DFT results

[PBE0] Zn2Zr3O8 (C2/m, no. 12): computed E_gap = 5.82 eV
[PET-OMat-S (machine-learned potential)] ReAlSn (I4mm, no. 107): Voigt–Reuss–Hill shear modulus = 107.2 GPa, Hill-averaged Young's modulus = 261.1 GPa, C11 = 267.9 GPa, C12 = 100.2 GPa, C13 = 99.00 GPa, C33 = 256.2 GPa
[r2SCAN] BaLa2Pt (R3m, no. 160), on the lattice of BaLa2Co: lowest ω_opt(Γ) (< 0 if imaginary) = 25.50 1/cm
[r2SCAN] BaRh2Sn (R-3m, no. 166), -1.5% uniaxial strain along [0001]: lowest ω_opt(Γ) (< 0 if imaginary) = 57.53 1/cm
[r2SCAN] MgTiAuZn (F-43m), on the lattice of MgZrAuZn: lowest ω_opt(Γ) (< 0 if imaginary) = 75.67 1/cm
[vdW-DF3-opt1] TaV2N (C2/m): mean atomic volume = 12.2 A^3/atom
[r2SCAN] MoMnFeAl (P4mm, no. 99), +2.4% biaxial strain in the (100) plane: lowest ω_opt(Γ) (< 0 if imaginary) = 130.9 1/cm
[PET-OMat-S (machine-learned potential)] SrMgPdGe2 (I-4m2), +3% shear strain between [100] and [001]: strain energy Es = 2.607 meV atom⁻¹, shear stress σs = 1.323 GPa